First-principles data

We ran r2SCAN+SOC on MoTa<sub>2</sub>N<sub>3</sub> (space group Pmc2<sub>1</sub>) and found that its DOS near E<sub>F</sub> (about ±0.4 eV) is 0.411 states/eV per atom.

We ran r²SCAN on Sn<sub>3</sub>PdInNi<sub>6</sub>Sb (space group Pmm2) and found that its DOS near E<sub>F</sub> (about ±0.4 eV) is 0.552 states/eV per atom, its VRH shear modulus G is 37.60 GPa, its isotropic Young's modulus in the Voigt–Reuss–Hill (VRH) scheme is 103.0 GPa, its mixing enthalpy with respect to Pmm2 Ni<sub>6</sub>In<sub>2</sub>Sn<sub>3</sub>Sb and Pmm2 Ni<sub>6</sub>Pd<sub>2</sub>Sn<sub>3</sub>Sb is -12.11 meV atom⁻¹, its Poisson's ratio (Voigt–Reuss–Hill average) is 0.369 and its aggregate compressional wave velocity V<sub>P</sub> is 4.540 km s⁻¹.

We ran BEEF-vdW on Pd<sub>2</sub>PtFe<sub>2</sub>Mn (space group P-1) and found that its DOS near E<sub>F</sub> (about ±0.4 eV) is 0.750 states/eV per atom, its spin polarisation near the Fermi level is -44.64 % and its maximum local spin moment is 3.688 Bohr magnetons.

We ran r²SCAN on Sn substituting for Ta (site 1 of 2) in Ta2W2MoSi10 (space group Fmm2) (1 in 6) and found that its DOS near E<sub>F</sub> (about ±0.4 eV) is 0.171 states/eV per atom.

We ran GGA-PBEsol on a Cd substitutional on Pd (Cd<sub>Pd</sub>) in PdCoLa<sub>2</sub>C (space group P4/mmm) (1 of 6 replaced) and found that its DOS near E<sub>F</sub> (about ±0.4 eV) is 0.570 states/eV per atom.

We ran GGA-PBEsol on a Pd substitutional on Y (Pd<sub>Y</sub>) (8-fold site) in Mn5Si3-type Y<sub>5</sub>Si<sub>3</sub> (with 10% palladium) and found that its DOS near E<sub>F</sub> (about ±0.4 eV) is 0.685 states/eV per atom.

When a neutral Zr vacancy defect (Vac<sub>Zr</sub>) (site 3 of 3) in Zr<sub>5</sub>P<sub>2</sub>S<sub>4</sub> (space group R-3m) (33-atom supercell) is calculated with HSE06+D3(BJ), the DOS near E<sub>F</sub> (about ±0.4 eV) is 0.375 states/eV per atom.

When a Bi substitutional on Ge (Bi<sub>Ge</sub>) in Ni<sub>5</sub>GeSi (space group P4/mmm) (1 of 4 replaced) is calculated with AM05, the DOS near E<sub>F</sub> (about ±0.4 eV) is 0.411 states/eV per atom.